Simulation summary

amorphous phase of In-Ga-Zn-O with 3:1:2 cation stoichiometry, O atom (bonded to 2 In and 1 Ga at 1.85 to 2.45 Å), defect-free, melt-quenched sample 2 by HSE06 on r2SCAN geometries (remark: such values missed their lab check; a learned potential made the glass) -> ¹⁷O quadrupolar coupling constant C_Q -3.33 MHz
amorphous InGaZnO4 (cooled at 3 K/ps), O atom (bonded to 2 Ga and 2 Zn at 1.87 to 2.13 Å), defect-free, quenched sample 2 by r2SCAN (remark: such values missed their lab check; a learned potential made the glass) -> ¹⁷O quadrupolar coupling constant C_Q -2.96 MHz, electric field gradient asymmetry parameter 0.17